Ra₂LaBiO₆ (R-3, rhombohedral) / r²SCAN / electrons per atom (filled shells, La 5d) 1.4 / band centre from the valence band top (filled shells, La 5d) -1.95 eV / electrons per atom (filled shells, La 4f) 0.3 / band centre from the valence band top (filled shells, La 4f) -0.94 eV / electrons per atom (filled shells, Bi 6s) 1.0 / band centre from the valence band top (filled shells, Bi 6s) -7.77 eV